Calculated properties

Q: What does HISS give for the (11-20) surface of MgCd2ZnSe4 (P3m1) (6.3 Å film)?
A: The electron affinity is 3.5 eV.

Task: estimate the TASK result for an atomically thin sheet of NbO₂I (Pnma) (layer count 2).
Answer: electron affinity 4.6 eV

Task: estimate the r²SCAN+rVV10 result for an atomically thin sheet of Ca₂MnI₆.
Answer: electron affinity 3.4 eV

Q: What does HSE06 give for a (010) slab of CsRbTlSb (Imm2) (6.2 Å thick)?
A: The electron affinity is 1.0 eV.